First-principles data

Calculations on boron at the silicon position in 4H-silicon carbide (P6_3mc) (4H phase, -1 charge state, C_3v configuration) with PBEsol at r2SCAN's lattice yield a mean B–C distance (defect B to 4 C neighbours) of 1.756 angstrom.